Computed values

With r2SCAN+rVV10, we obtain for Ba₂HfTe₂S₂ in I4/mmm, #139 a first-order pressure coefficient of the electronic gap of -59.3 meV/GPa, a calculated band-gap deformation potential dE_g/d ln V of 3.00 eV, a calculated direct-gap volume deformation potential a_V of 3.00 eV and a bulk modulus B of 50.6 GPa. With r²SCAN, we obtain for NbSbO₄ in P1̄, #2 a first-order pressure coefficient of the electronic gap of -7.1 meV/GPa, a calculated band-gap deformation potential dE_g/d ln V of 0.44 eV, a calculated direct-gap volume deformation potential a_V of 0.70 eV and a bulk modulus B of 61.0 GPa. With r²SCAN, we obtain for La₃AlCrS₇ in P2₁, #4 a first-order pressure coefficient of the electronic gap of -22.7 meV/GPa, a calculated band-gap deformation potential dE_g/d ln V of 1.38 eV, a calculated direct-gap volume deformation potential a_V of 1.39 eV, a logarithmic derivative of the magnetic moment with respect to volume of 0.26 and a bulk modulus B of 61.1 GPa. With r2SCAN+rVV10, we obtain for Rb₂(OH)Br in P2₁/m, #11 a first-order pressure coefficient of the electronic gap of 141 meV/GPa, a calculated band-gap deformation potential dE_g/d ln V of -2.55 eV, a calculated direct-gap volume deformation potential a_V of -2.57 eV and a bulk modulus B of 18.1 GPa. Calculations on Bi₂MnGeS₆ in R3, #146 with r²SCAN yield a first-order pressure coefficient of the electronic gap of -57.4 meV/GPa, a calculated band-gap deformation potential dE_g/d ln V of 2.98 eV, a calculated direct-gap volume deformation potential a_V of 0.65 eV, a logarithmic derivative of the magnetic moment with respect to volume of 0.22 and a bulk modulus B of 51.8 GPa. Calculations on barium pyroborate in P2₁/c, #14 with r²SCAN yield a first-order pressure coefficient of the electronic gap of 59.0 meV/GPa, a calculated band-gap deformation potential dE_g/d ln V of -3.48 eV, a calculated direct-gap volume deformation potential a_V of -3.73 eV and a bulk modulus B of 59.1 GPa. With r2SCAN+U, we obtain for CaFe₄O₆ in Cmcm, #63 a first-order pressure coefficient of the electronic gap of 0.3 meV/GPa, a calculated band-gap deformation potential dE_g/d ln V of -0.05 eV, a calculated direct-gap volume deformation potential a_V of 0.14 eV, a logarithmic derivative of the magnetic moment with respect to volume of 0.08 and a bulk modulus B of 168 GPa. With r²SCAN, we obtain for LiYP4O12 in C2/c a first-order pressure coefficient of the electronic gap of 59.4 meV/GPa, a calculated band-gap deformation potential dE_g/d ln V of -3.49 eV, a calculated direct-gap volume deformation potential a_V of -3.55 eV and a bulk modulus B of 58.8 GPa. With r2SCAN+rVV10, we obtain for ordered Hf₀.₅Zr₀.₅Se₃ in Pm, #6 a first-order pressure coefficient of the electronic gap of -139 meV/GPa, a calculated band-gap deformation potential dE_g/d ln V of 4.86 eV, a calculated direct-gap volume deformation potential a_V of 4.39 eV and a bulk modulus B of 35.0 GPa. Calculations on C₁₀H₁₃BiCl₂O₂ in P1̄, #2 with r2SCAN+rVV10 yield a first-order pressure coefficient of the electronic gap of -5.3 meV/GPa, a calculated band-gap deformation potential dE_g/d ln V of 0.06 eV, a calculated direct-gap volume deformation potential a_V of 0.10 eV and a bulk modulus B of 12.2 GPa. With r²SCAN, we obtain for Ti₃O₅(SeO₃) in P1, #1 a first-order pressure coefficient of the electronic gap of -17.9 meV/GPa, a calculated band-gap deformation potential dE_g/d ln V of 1.36 eV, a calculated direct-gap volume deformation potential a_V of 1.42 eV and a bulk modulus B of 75.7 GPa. Calculations on SrTeS₃ in P2₁2₁2₁, #19 with r2SCAN+rVV10 yield a first-order pressure coefficient of the electronic gap of -168 meV/GPa, a calculated band-gap deformation potential dE_g/d ln V of 5.27 eV, a calculated direct-gap volume deformation potential a_V of 4.19 eV and a bulk modulus B of 31.4 GPa. With r2SCAN+U, we obtain for olivine-type MgMnGeO₄ a first-order pressure coefficient of the electronic gap of -18.9 meV/GPa, a calculated band-gap deformation potential dE_g/d ln V of 2.25 eV, a calculated direct-gap volume deformation potential a_V of 2.10 eV, a logarithmic derivative of the magnetic moment with respect to volume of 0.07 and a bulk modulus B of 119 GPa. Calculations on NH4NaMnP2O7·3H2O in Cc with r2SCAN+U yield a first-order pressure coefficient of the electronic gap of 30.3 meV/GPa, a calculated band-gap deformation potential dE_g/d ln V of -1.42 eV, a calculated direct-gap volume deformation potential a_V of -1.63 eV, a logarithmic derivative of the magnetic moment with respect to volume of 0.01 and a bulk modulus B of 46.8 GPa. Calculations on Hf₆In₂S in Fm3̄m, #225 with r²SCAN yield a first-order pressure coefficient of the electronic gap of -3.9 meV/GPa, a calculated band-gap deformation potential dE_g/d ln V of 0.44 eV, a calculated direct-gap volume deformation potential a_V of 0.41 eV and a bulk modulus B of 114 GPa. Calculations on barium trisulfide in Aea2, #41 with r2SCAN+rVV10 yield a first-order pressure coefficient of the electronic gap of -27.8 meV/GPa, a calculated band-gap deformation potential dE_g/d ln V of 0.86 eV, a calculated direct-gap volume deformation potential a_V of 0.86 eV and a bulk modulus B of 30.8 GPa.